First-principles data

crystal	symmetry	method	enthalpy of mixing ΔH$_{mix}$ from the F$\bar{4}$3m end members CdTe and ZnTe [meV per atom]
ZnCd3Te4	P-43m	PET-OMat-S+D3(BJ) (machine-learned potential)	5.206
Zn3CdTe4	P-43m	DFT-LDA	10.03